crystal, symmetry, system, functional, remark, result
Ti₂CSb, "R3̄m, no. 166", "neutral interstitial O (Oᵢ), 28-atom supercell, elemental reference states", r²SCAN+rVV10, -, formation energy E_f -2.44 eV
InGaNSb, Pmn21, "(100) surface, 9.6 Å film", HSE, -, EA 4.13 eV
CaCu₂Bi₂O₄Se₂, "I4/mmm, no. 139", "neutral vacancy on the Se sublattice (V_Se), 33-atom supercell", rVV10, -, DOS near E_F (about ±0.4 eV) 0.554 states/eV per atom
ScIrO₄, "P2₁/c, no. 14", "(001) surface plane, slab thickness = 7.0 Å", WC, doubtful: the gap is so narrow that the bands may be crossed or inverted, calculated direct band gap 0.078 eV
Y₂Pd₅Ag, "I4/mmm, no. 139", -, N12, -, DOS near E_F (about ±0.4 eV) 0.172 states/eV per atom
Ca₃InN₃, "P6₃/m, no. 176", "(0001) surface plane, slab thickness = 10.0 Å", LDA, -, ionization potential (IP) 4.42 eV
ScNi2P2, I4/mmm, "(100) surface, 3.7 Å film", PET-OMat-S (machine-learned potential), -, γ_surf 1.45 J m-2
Ta₃NbIr₂Al₆, "P3m1, no. 156", -, PET-OMat-S (machine-learned potential), -, volume 15.6 Å³ per atom
TaNi, P63/mmc, "Pd substituting for Ni, 1 in 18", r²SCAN, -, ΔE_sub 0.24 eV
SnPbTi₂O₆, "I4mm, no. 107", -, GGA-PBEsol, -, volume 12.9 Å³ per atom
Ca6Mg5Al, Immm, -, PET-MAD-S 1.6 (machine-learned potential), -, ΔH_f -0.10 eV atom⁻¹
Ti₂WCu, "P4/mmm, no. 123", "(110) surface plane, slab thickness = 8.9 Å", HSE, doubtful: it includes the strain energy of another functional's geometry, γ_surf 2.35 J m-2
Mg2Au3Bi, P4/mmm, "(101) surface, 12.7 Å film", r²SCAN, -, mean NN distance 2.798 angstrom; slab thickness d between the centres of the outermost atoms 11.23 angstrom; min. internuclear distance 2.675 angstrom
Hf₂Zr₄Si₃, "Amm2, no. 38", -, PET-MAD-S 1.6 (machine-learned potential), -, volume 19.5 Å³ per atom
CoV, Pm-3m, "(110) surface, 12.1 Å film", rev-vdW-DF2, -, DOS near E_F (about ±0.2 eV) 1.251 states/eV per atom; spin polarization near the Fermi level 45.91 %; largest on-site spin moment 1.185 μB
MoTe₂, "P6̄m2, no. 187", "two-dimensional (2D) nanosheet, 1-layer-thick film", PBEsol+DMFT, -, maximum PM-phase persistent d-shell moment 0.000 μB; largest equal-time local magnetic moment of any d shell 1.783 μB
Ge₃Si₂C, "I4̄m2, no. 119", "(100) surface plane, H-capped slab of thickness 7.4 Å", HSE, -, EA 3.34 eV
Zr₃TiAs₄, "P3m1, no. 156", "(112̄0) surface plane, slab thickness = 3.7 Å", r²SCAN, -, γ_surf 1.09 J m-2
In₂Al₂AsSb₃, "P4̄m2, no. 115", "neutral Sb antisite on the In site (Sb_In), 32-atom supercell", r²SCAN, -, net spin magnetization integrated over the cell 0.000 μB; largest on-site spin moment 0.000 μB
MoPt₂, "Immm, no. 71", "(001) surface plane, slab thickness = 8.3 Å", LDA, -, DOS near E_F (about ±0.2 eV) 0.895 states/eV per atom
In₃AlAsSb₃, "C2, no. 5", "neutral Al self-interstitial (Alᵢ), 48-atom supercell, elemental reference states", GGA-PBEsol, doubtful, formation energy E_f 1.57 eV
CaScCu₂Ge₂, "P3̄m1, no. 164", "(112̄0) surface plane, slab thickness = 6.3 Å", r²SCAN+SOC, -, DOS near E_F (about ±0.2 eV) 0.662 states/eV per atom
Ba₃LaTi₄O₁₂, "P4/mmm, no. 123", "neutral vacancy on the Ba sublattice (V_Ba) (site 2 of 3), 40-atom supercell", GGA-PBEsol, -, DOS near E_F (about ±0.4 eV) 0.000 states/eV per atom
SnGeSe₃, "P3̄1m, no. 162", "two-dimensional (2D) nanosheet, 1-layer-thick film", rev-vdW-DF2, -, DOS near E_F (about ±0.2 eV) 0.547 states/eV per atom
D024 ZrPt₃, "P6₃/mmc, no. 194", "(0001) surface plane, slab thickness = 11.5 Å", EAM (force field), -, γ_surf 1.77 J m-2
stannite Cu₂HgSnSe₄, "I4̄2m, no. 121", "In dopant on a Sn site (In_Sn), site fraction 1/5", rev-vdW-DF2, doubtful: it includes the strain energy of another functional's geometry, ΔE_sub -0.27 eV
MgAuIn, "F4̄3m, no. 216", "(110) surface plane, slab thickness = 6.8 Å", LDA, -, calculated energy gap 0.00 eV
LiSr₃Ru₂O₉, "P3̄, no. 147", "Ba dopant on a Sr site (Ba_Sr) (site 1 of 2), site fraction 1/9", r²SCAN+SOC, doubtful: it includes the strain energy of another functional's geometry, ΔE_sub 0.09 eV
Cs2KMoBr3Cl3, Fmm2, -, HSE, -, magnetic moment per atom 0.30 μB per atom
SnSi₇Ge₈, "P3m1, no. 156", "neutral interstitial O (Oᵢ), 32-atom supercell, elemental reference states", rev-vdW-DF2, doubtful: it includes the strain energy of another functional's geometry, formation energy E_f -2.24 eV
Y₂AuSi₂, "P4/mbm, no. 127", "(100) surface plane, slab thickness = 6.8 Å", r²SCAN+rVV10, doubtful: it includes the strain energy of another functional's geometry, γ_surf 1.47 J m-2
Y₂ZnIn, -, "thin (110)-oriented layer, approximately 8 Å thick, with Al on the outermost In sites", HSE, -, calculated energy gap 0.00 eV